Computed values

With r2SCAN meta-GGA, we obtain for ZrNb2C3 (space group C2/m) an incompressibility of 284 GPa.